## alpha-germanium, interstitial Cr atom, at the measured lattice, charge +1, spin 5/2, about Td symmetry, nucleus: Ge with 4 Ge at 2.43 to 2.44 Å, 5.01 Å from the atom with the most spin, mean of 4 alike
HSE06 hybrid DFT results
remark: the isotropic part lacks core polarization
⁷³Ge Fermi contact hyperfine interaction: -2.30 MHz
⁷³Ge dipolar hyperfine constant T (A∥ = a_iso + 2T): -0.01 MHz

## hexagonal germanium oxide, Hf substituting for Ge adjacent to Hf substituting for Ge, charge +1, spin 1/2, about C1 symmetry, nucleus: Ge with 4 O at 1.72 to 1.75 Å, 3.68 Å from the atom with the most spin
PBEsol on HSE06 geometries results
remark: a lower, rearranged state exists; the isotropic part lacks core polarization
⁷³Ge Fermi contact hyperfine interaction: 3.75 MHz
⁷³Ge dipolar hyperfine constant T (A∥ = a_iso + 2T): -0.10 MHz